Relaxed structures from a DFT study of the aqueous cleavage of the Si-O bond of Si(OH)F2-OSi(OH)3 (a cluster model of SiO2) by two HF; 3 further explicit waters, its parts already together

They can include metastable forms and fragments. Learned potentials proposed many of the starting structures.

The reactants' complex (4 F, 12 H, 8 O and 2 Si atoms, singlet), relaxed in B3LYP-D4 in a continuum of water:
26
pbc="F F F"
O -2.202 2.99 0.085
Si -1.11 1.788 0.03
O -0.026 1.985 -1.198
O -0.442 1.787 1.5
O -1.781 0.351 -0.343
Si -2.672 -0.952 -0.093
O -2.199 -1.892 1.11
F -2.748 -1.749 -1.475
F -4.184 -0.532 0.204
F 0.352 -2.161 1.459
F 1.221 -0.17 2.173
O 0.64 -2.161 -1.216
O 1.772 0.069 -1.634
O 3.225 0.33 0.438
H -2.711 3.217 -0.708
H 0.435 2.836 -1.28
H 0.185 1.071 1.764
H -1.229 -2.034 1.29
H 0.603 -2.27 -0.237
H 0.8 -1.152 1.837
H 1.154 -2.913 -1.549
H 1.307 -0.85 -1.495
H 1.072 0.78 -1.555
H 2.403 0.203 -0.822
H 2.567 0.199 1.16
H 3.57 1.229 0.558

The products' complex (4 F, 12 H, 8 O and 2 Si atoms, singlet), relaxed in B3LYP-D4 in a continuum of water:
26
pbc="F F F"
O -1.657 -1.979 0.066
Si -0.435 -2.057 -1.041
O 1.012 -2.33 -0.346
O -0.641 -3.33 -2.042
O -0.508 -0.662 -1.873
Si 2.441 1.36 -0.476
O 0.823 1.577 -0.88
F 2.922 2.624 -1.464
F 1.946 0.063 0.542
F 3.363 0.31 -1.307
F 3.089 2.085 0.826
O -1.046 1.736 1.034
O 0.297 0.393 2.745
O -3.054 0.311 0.478
H 0.669 2.291 -1.52
H 1.464 -1.56 0.053
H -1.522 -3.509 -2.402
H -0.403 1.705 0.268
H -0.099 0.154 -1.509
H -0.567 1.237 1.796
H -1.89 1.178 0.772
H 0.671 0.906 3.479
H 1.048 0.198 2.151
H -2.644 -0.571 0.295
H -1.778 -2.704 0.699
H -3.499 0.571 -0.343

An intermediate (4 F, 12 H, 8 O and 2 Si atoms, singlet), relaxed in B3LYP-D4 in a continuum of water:
26
pbc="F F F"
O 0.587 -0.038 2.21
Si -0.005 -1.256 1.257
O 0.641 -2.696 1.694
O -1.633 -1.417 1.472
O 0.216 -0.785 -0.24
Si 1.162 -0.913 -1.661
O 2.1 0.686 -1.058
F 0.038 0.157 -2.45
F 0.374 -2.261 -2.263
F 2.347 -1.822 -0.875
F 2.156 -0.771 -3.016
O 0.651 2.17 0.648
O -1.322 1.783 -0.997
O -3.136 0.494 0.201
H 2.492 1.212 -1.774
H 1.596 -2.819 1.581
H -1.977 -1.731 2.322
H 1.61 1.312 -0.456
H -3.748 0.072 -0.424
H 0.929 3.03 1
H 0.631 1.529 1.401
H -2.084 1.253 -0.516
H -0.628 2.03 -0.3
H -0.85 1.139 -1.606
H 0.538 -0.111 3.175
H -2.683 -0.247 0.673

An intermediate (4 F, 12 H, 8 O and 2 Si atoms, singlet), relaxed in B3LYP-D4 in a continuum of water:
26
pbc="F F F"
O -1.775 2.685 1.103
Si -0.339 2.115 0.593
O 0.506 1.584 1.869
O 0.32 3.366 -0.212
O -0.607 0.852 -0.479
Si 0.565 0.184 -1.83
O 0.979 -1.2 -0.666
F 1.632 -0.438 -2.948
F 0.136 1.476 -2.793
F -0.709 -0.754 -2.349
F 1.763 1.071 -1.046
O -2.547 -0.684 0.05
O 2.227 -0.503 1.573
O -0.952 -2.925 -0.04
H 0.265 -1.865 -0.442
H 1.163 0.852 1.776
H 1.101 3.167 -0.751
H 1.476 -0.976 0.172
H -1.426 0.241 -0.271
H -2.908 -0.522 0.936
H -2.106 -1.565 0.097
H 3.162 -0.27 1.454
H 2.21 -1.153 2.295
H -0.787 -3.444 0.765
H -2.199 2.284 1.876
H -1.148 -3.577 -0.732

An intermediate (4 F, 12 H, 8 O and 2 Si atoms, singlet), relaxed in B3LYP-D4 in a continuum of water:
26
pbc="F F F"
O 3.372 0.806 -0.701
Si 2.273 0.651 0.498
O 2.023 -0.922 0.931
O 2.837 1.386 1.84
O 0.82 1.181 0.039
Si -0.105 1.56 -1.281
O -0.925 0.396 -2.16
F -1.489 1.711 -0.289
F 1.236 1.432 -2.349
F -1.463 -3.041 -0.316
F -0.237 3.14 -1.67
O -1.866 0.166 1.888
O -0.343 -1.825 1.607
O -2.724 -1.319 -1.313
H -0.431 0.025 -2.907
H 2.75 -1.438 1.315
H 3.233 2.267 1.767
H -2.076 -0.617 -1.627
H -3.285 -0.897 -0.642
H -1.662 0.686 2.681
H -1.728 0.775 1.127
H 0.573 -1.503 1.335
H -0.952 -0.987 1.746
H -2.066 -2.241 -0.782
H 2.975 0.961 -1.579
H -0.739 -2.353 0.84

An intermediate (4 F, 12 H, 8 O and 2 Si atoms, singlet), relaxed in B3LYP-D4 in a continuum of water:
26
pbc="F F F"
O 3.535 0.466 -0.839
Si 2.155 0.05 -0.075
O 2.3 -1.481 0.441
O 1.781 1.076 1.164
O 0.939 0.237 -1.12
Si 0.035 1.129 -2.14
O -1.477 0.914 -1.051
F -0.14 2.713 -1.825
F -0.839 0.338 -3.256
F 0.46 -2.404 2.115
F 1.24 1.438 -3.244
O -0.92 1.408 1.479
O -1.576 -1.222 1.806
O -2.419 -1.552 -0.799
H -1.337 1.191 -0.095
H 1.627 -1.845 1.066
H 2.349 1.104 1.949
H -1.855 -0.013 -1.018
H -1.957 -2.23 -1.319
H 0.066 1.427 1.507
H -1.236 2.178 1.975
H -1.381 -0.251 1.794
H -1.923 -1.421 0.903
H -3.364 -1.679 -0.985
H 4.388 0.302 -0.409
H -0.452 -1.874 1.975
